Computed values

compound  space group  system  theory  remark  result
clean AlSb(110)  -  reaction PH2C(CH3)3(g) → PHC(CH3)3* + H* (dissociative adsorption; PHC(CH3)3 goes to the Al atom and H to the Sb atom) at two bonded surface atoms (bare Al and bare Sb), 1.61 nm² cell  r²SCAN+rVV10  this method missed its lab check on barriers  activation barrier from the adsorbed state 1.56 eV; transition-state energy relative to the separated reactants 0.18 eV; backward reaction barrier 0.60 eV
gaseous VEt4  -  name: tetraethylvanadium  G0W0@ωB97X-D3(BJ)//ωB97X-D3(BJ)  not checked against measurements  ionization energy of occupied level 1, counted from the highest, degenerate levels grouped 7.4 eV; ionization energy of occupied level 2, counted from the highest, degenerate levels grouped 8.8 eV; ionization energy of occupied level 3, counted from the highest, degenerate levels grouped 9.0 eV; ionization energy of occupied level 4, counted from the highest, degenerate levels grouped 9.2 eV; ionization energy of occupied level 5, counted from the highest, degenerate levels grouped 9.5 eV; ionization energy of occupied level 6, counted from the highest, degenerate levels grouped 12.4 eV
beta-gallium oxide  C2/m, No. 12  Ca<sub>Ga</sub>-Cl<sub>O</sub> complex, energetically preferred configuration in each charge state  HSEsol  not checked against measurements  algebraically smallest eigenvalue of P<sub>ij</sub>, the elastic dipole tensor, in the 0 charge state (positive if the crystal expands) 22.2 eV; intermediate eigenvalue of the elastic dipole tensor in charge state 0 (positive for lattice expansion) 25.3 eV; elastic dipole tensor, max. principal value (q = 0, > 0 for expansion) 28.5 eV
gaseous Ru(dmpd)2  -  name: bis(2,4-dimethylpentadienyl)ruthenium  binary-encounter-Bethe (BEB) theory on G0W0 levels//ωB97X-D3(BJ)  not checked against measurements  ionization rate constant K<sub>iz</sub> for Maxwellian electrons at T<sub>e</sub> = 2 eV 2.6e-15 m³/s; ionization rate constant K<sub>iz</sub> for Maxwellian electrons at T<sub>e</sub> = 3 eV 1.5e-14 m³/s; ionization rate constant K<sub>iz</sub> for Maxwellian electrons at T<sub>e</sub> = 5 eV 7.9e-14 m³/s; ionization rate constant K<sub>iz</sub> for Maxwellian electrons at T<sub>e</sub> = 10 eV 3.6e-13 m³/s
SiO<sub>2</sub> on (1-100) GaN  -  Si atom (bonded to 3 O at 1.62 to 1.66 Å and 1 Si at 2.44 Å; 1.4 Å from the defect's centre; 5.7 Å into the amorphous SiO2 from the interface) at an O vacancy (charge 0; 5.5 Å into the amorphous SiO2 from the interface) in a stack  PBEsol ΔSCF on HSE06 geometries  atoms' shifts narrowly missed their lab check; one small model of the interface; the frozen core made Si's shifts 12% too large in test molecules  XPS binding-energy shift of Si 2p from the same atom's defect-free value -0.47 eV; Si 2p chemical shift due to initial-state effects, relative to the same atom in the defect-free system 0.00 eV; ΔE<sub>B</sub>^final(Si 2p), screening term only, vs. the same atom without the defect -0.47 eV
amorphous In-Ga-Zn oxide (In:Ga:Zn = 10:1:1)  -  In atom (neighbours O at 2.05, 2.05, 2.23, 2.28, 2.38 and 2.40 Å; nearest metal Ga at 3.10 Å), defect-free, quenched sample 7  HSE06 ΔSCF on r²SCAN geometries  not checked against measurements; a learned potential made the glass  In 3d binding energy relative to the average for indium in the defect-free film 0.20 eV
Sr-deficient perovskite SrHfO<sub>3</sub> with 1 Sr-site vacancy and 2 Sr-site Nd per 8 f.u.  -  most stable configuration found, stress-free, Pm symmetry, pseudocubic setting (a ≤ b ≤ c)  GGA-PBEsol  not checked against measurements; includes local shifts around the defects  polar displacement parallel to a averaged over hafnium sites 0.026 Å; mean Hf polar displacement along the b axis 0.000 Å; mean polar displacement Δ_Hf along c 0.028 Å; ionic polarisation (point-charge model, formal valences) 9.5 μC/cm2
zinc-blende BP  F-43m  interstitial Cl, charge +1, no free-carrier scattering, 1e20 defects/cm³  PBEsol (partly with r²SCAN force constants) + T-matrix and Boltzmann transport  the same calculation in r2SCAN missed its lab check on dopants that give free carriers; from a small supercell, whose images affect the defect strongly  average phonon-defect scattering rate at 1.5 THz due to force-constant changes only 0.032 ns⁻¹; average phonon-defect scattering rate at 2 THz due to force-constant changes only 0.11 ns⁻¹; average phonon-defect scattering rate at 3 THz due to force-constant changes only 0.65 ns⁻¹; average phonon-defect scattering rate at 4 THz due to force-constant changes only 3.2 ns⁻¹; average phonon-defect scattering rate at 6 THz due to force-constant changes only 85 ns⁻¹; average phonon-defect scattering rate at 8 THz due to force-constant changes only 89 ns⁻¹
rhombohedral yttrium oxyfluoride  R-3m, No. 166  Sr<sub>Y</sub> defect, under the most favourable growth conditions for the dopant, Δμ_Sr = -5.69 eV and Δμ_Y = -8.04 eV relative to the elemental phases  r²SCAN with HSE06 band edges + a polaron self-interaction correction  not checked against measurements  formation energy in the 0 charge state with the Fermi level at the valence band maximum 1.95 eV
elementary step SiH<sub>2</sub>I<sub>2</sub>* → SiH<sub>2</sub>I* + I* on δ-phase Ni<sub>2</sub>Si(100) in the b < a < c axis setting (Ni termination) with Si pre-adsorbed at 13.4 per nm²  -  supercell area of 1.05 nm²  rev-vdW-DF2  this method missed its lab check on clean surfaces' barriers; the surface itself rearranges; the saddle is mainly another motion than the bond's breaking  activation energy from the adsorbed reactant 0.23 eV; reverse E<sub>a</sub> relative to isolated adsorbed products 1.83 eV; E<sub>TS</sub> − E(gas-phase reactant) -0.40 eV
polar orthorhombic (Pca21) ZrO<sub>2</sub> with Be on 3.12% of the cation sites and compensating vacancies on 1.56% of the O sites  -  film orientation (111), biaxial strain +2%, one Zr<sub>31</sub>BeO<sub>63</sub> SQS, switching path: uniform, polar ↔ spacer layer swap  DFT-LDA  not checked against measurements  reaction energy of polarization switching, E<sub>final</sub> − E<sub>initial</sub>, without dopant rearrangement -2.2 meV per formula unit; P<sub>s</sub> along c (ΔP/2) 42.7 μC/cm2
Mo_3 cluster on the clean InP(110) surface  -  most stable structure found, including reactions with the surface  GGA-PBEsol  the same calculation in r2SCAN+rVV10 missed its lab check; an atom lies within the surface; the lowest form lies wholly beneath the top layer; it reacts with the surface, and a lower structure may well be missing  binding energy per atom relative to isolated adatoms (positive = bound) 0.84 eV; formation energy per atom relative to the bulk metal 1.16 eV
diamond-cubic germanium  -  Na<sub>Ge</sub> defect, charge state -3, Na relaxed off-center, resembling an interstitial–vacancy pair, free-carrier scattering neglected  r²SCAN + T-matrix and Boltzmann transport  this method missed its lab check on dopants that give free carriers; rough, as an atom is too loosely held to be harmonic  lattice contribution to the thermal conductivity at room temperature with 1 × 10¹⁷ defects per cm³ 60.2 W/(m·K); phonon thermal conductivity at room temperature and a defect density of 1 × 10¹⁸ cm⁻³ 58.4 W/(m·K); k<sub>L</sub> (300 K, defect conc. 1e19 cm⁻³) 47.9 W/(m·K); κ<sub>latt</sub>(300 K) at a defect concentration of 1×10²⁰ cm⁻³ 24.1 W/(m·K)
OH-terminated α-Al<sub>2</sub>O<sub>3</sub>(0001) with 15.3 bridging OH nm⁻²  -  band of the bend of CH bonded to two C (mixed with the bend of CH bonded to two C and Hf; the 7th highest in wavenumber of 7 such; one mode per cell) at the reacting site after the step O-H* + Hf(MeCp)2Me(OMe) → O-Hf(MeCp)2(OMe)* + CH4, 1.4 nm² surface cell  GGA-PBEsol  not checked against measurements; the product may have lower forms; rough, from few k-points  absolute IR intensity A per cell (E ∥ surface, both directions summed) 13 km/mol
hafnium nitride  Fm-3m, No. 225  freestanding 0.44-nm-diameter nanowire oriented along the [100] direction, 6 atoms/cell, cell formula Hf<sub>3</sub>N<sub>3</sub>  PBEsol on rescaled r²SCAN geometries  run without spin, though it may be magnetic  electronic density of states at the Fermi energy, N(E<sub>F</sub>) 0.711 states/(eV atom)
NbN  P-6m2  Li on Nb's site  r²SCAN  -  Li Bader charge 0.87 e; local magnetic moment on Li 0.02 μ_B; trace of the relaxation volume tensor -3.1 Å3; d<sub>min</sub>(Li-N) 2.30 Å; d<sub>min</sub>(Li-Nb) 2.79 Å
elementary step HCHO* → HCO* + H* on the Ru(0001) surface precovered by 1.9 chd nm⁻²  -  1.59 nm² cell, chd: 1,3-cyclohexadiene  r²SCAN+rVV10//rev-vdW-DF2  not checked against measurements; an adsorbed state may be short-lived  energy change of the surface reaction, each species adsorbed on its own -0.50 eV
N-incorporated SiO<sub>2</sub> on Si(110)  -  O atom (bonded to 2 Si at 1.62 Å with an angle of 128°; 3.1 Å from the defect's centre; 2.1 Å into the amorphous SiO2 from the interface) at an N dangling bond (backed by two Si) with O in place of the N (charge 0; 0.1 Å into the amorphous SiO2 from the interface) in a stack  HSE06 ΔSCF  atoms' shifts narrowly missed their lab check; one small model of the interface  XPS binding-energy shift of O 1s from the same atom's defect-free value -0.26 eV
vacancy of Pt beside an adatom of H in free-standing monolayer 1T-PtSe2  -  -  r²SCAN+rVV10  the same atoms are lower as another defect; such values missed their lab check  trap level E<sub>t</sub> − E<sub>v</sub> (+1/0) 0.63 eV; trap depth E<sub>c</sub> − E<sub>t</sub> (+1/0) 0.94 eV; charge-state transition energy E(+1/0) on the absolute vacuum scale -5.32 eV
H-terminated Si(110) (one H per surface Si atom)  -  etch step (*Si)Si(OH)3 + H2O(g) + H2O(g) → *SiH + H2O(g) + Si(OH)4(g) (H2O breaking the last Si-Si back bond, with a second H2O as the proton's relay; once the site has reacted with 2 H2O), cell area 1.25 nm²  r²SCAN+rVV10  may include the relief of strain in an etched pit  length of the newly formed Si–H bond in the product 1.49 Å
entrance complex for the Ta(CH<sub>3</sub>)<sub>3</sub>Cl + CH<sub>3</sub>Cl abstraction channel of the gas-phase Ta(CH<sub>3</sub>)<sub>3</sub>Cl<sub>2</sub> + CH<sub>3</sub> reaction  -  2S+1 = 2  PBE0-D3(BJ)//ωB97X-D3(BJ)  not checked against measurements; strong spin-orbit coupling is left out  H(298 K) − ΣH(free reactants, 298 K) -0.1 kJ/mol
Ru substituting for Si at the coincidence interface of Si-terminated CoSi2(111) with Ti(0001)  -  one solute atom per 0.86 nm², matched at 7:12 surface cells, rotated by 10.9°, Ti strained by -2.2% and -2.2%  r²SCAN  this method missed its lab check; an idealized interface, with no sites tried inside the Ti; the partner has distorted; a lower, rearranged form isn't counted; the host has moments that may be an artifact; the interface was relaxed in a higher electronic state; the conductor would break within itself first  Rice-Wang change in work of separation per solute atom, solute on the Ti fracture surface (negative if embrittling) 0.33 eV; ΔW<sub>sep</sub> per unit area, solute staying with the Ti slab on separation 0.06 J/m^2
4H-silicon carbide  -  Mg<sub>Si</sub>-O<sub>i</sub> complex, energetically preferred configuration in each charge state  r²SCAN  not checked against measurements  minimum principal component of the elastic dipole tensor, charge state -1, Fermi level at the valence band maximum (positive for expansion) 15.7 eV; intermediate principal value of the elastic dipole tensor (positive = expansive) for charge state -1, Fermi level at the VBM 17.3 eV; elastic dipole tensor, max. principal value (q = -1, E<sub>F</sub> at VBM, > 0 for expansion) 38.0 eV
reaction Si<sub>2</sub>H<sub>6</sub>* → 2 SiH<sub>3</sub>* on Si-terminated tetragonal MoSi<sub>2</sub>(112) precovered with 19.4 Mo per nm²  -  supercell area of 1.24 nm²  harmonic transition-state theory on optB88-vdW//rev-vdW-DF2  the same calculation in rev-vdW-DF2 missed its lab check on clean surfaces' barriers; the surface itself rearranges; an adsorbed state may be short-lived; the layer rearranges into a lower form than its reference; the path may rise further; only an estimate, as no saddle converged; further bonds break past the saddle  lg(k<sub>rev</sub>/s⁻¹) at 300 °C, site-normalised, unit coverages -2.1
an extra Ni atom in amorphous La2Hf2O7  -  charge 0, mean over cells' lowest sites  HSE06 on r²SCAN geometries  not checked against measurements; a learned potential made the glass  solution energy relative to a free nickel atom -1.91 eV
gaseous SeMe(NEt2)  -  name: (diethylamido)(methyl)selenium  ωB97X-D3(BJ)  -  Hirshfeld atomic charge of Se 0.09 e; net Hirshfeld charge on the Me ligand 0.00 e; net Hirshfeld charge on the diethylamide ligand -0.08 e
Cu(111) with subsurface interstitial O  -  weakest-bound of 5 O_ads per cell (9.9 nm⁻²) taken to its lowest-energy site with depth between 2.15 and 4.3 Å, the rest remaining O_ads  rev-vdW-DF2  the layer reconstructs the surface, and other reconstructions may be lower; a whole plane shifted sideways, so it may depend on the slab's size; metastable, as a structure with a displaced host atom lies lower  lowest of three vibrational eigenfrequencies with only the O atom free to move 236 cm⁻¹; median of the three oxygen vibration frequencies in the rigid-lattice approximation 313 cm⁻¹; ν<sub>max</sub>(O) (highest of 3 modes, fixed host) 355 cm⁻¹
BePd<sub>3</sub>  Cmcm, No. 63  -  r²SCAN with spin–orbit coupling  not checked against measurements  ballistic conductance per unit area across the (111) plane 0.684 ×10¹⁵ S/m²; ballistic conductance per area, mean over all planes 0.621 ×10¹⁵ S/m²
gas-phase protolysis Pt(CH3)CpF2 + HF → PtCpF3 + CH4  -  -  ωB97X-D3(BJ)  -  entropy of the singlet transition state relative to the separated reactants at 298 K and 1 bar -136.6 J/(mol K); ZPE correction to the singlet barrier height measured from the isolated reactants 2.0 kJ/mol
Mg_3 cluster on the clean TiN(100) surface  -  energetically preferred flat adsorption geometry  r²SCAN+rVV10  -  minimum Mg–Mg distance within the cluster 2.95 Å; min. distance to a surface nitrogen atom 2.13 Å; net spin magnetisation of the cluster by Hirshfeld partitioning 0.2 μ_B; cluster–support adhesion energy, E<sub>adh</sub> (gas-phase cluster fixed in the adsorbed geometry as reference, positive for binding) 3.76 eV
O vacancy in amorphous In–Si–O with a cation ratio In:Si of 5:1  -  mean of the values at the individual sites  HSE06 (relaxed in HSE06)  a learned potential made the glass; probably too shallow; leaves out levels buried in the valence band, so may be too shallow; some of its traps are shallow in r2SCAN, and may ionise in a larger cell  occupied defect Kohn–Sham eigenvalue relative to the CBM, charge 0 -1.35 eV
wurtzite aluminum nitride  P6<sub>3</sub>mc, No. 186  Li<sub>Al</sub>-Ti<sub>Al</sub> complex, charge +1, spin 1, about C1 symmetry, nucleus: N with 3 Al at 1.89 to 1.92 Å and 1 Li at 2.16 Å, with the most spin  DD-PBE0 on HSE06 geometries  the ground state is unsure  isotropic hyperfine parameter A<sub>iso</sub> of ¹⁴N 9.59 MHz; ¹⁴N anisotropic hyperfine constant b (A∥ = a + 2b) 17.4 MHz; quadrupolar coupling constant C<sub>Q</sub> for nitrogen-14 5.62 MHz; Voronoi spin population of the atom 0.749 electrons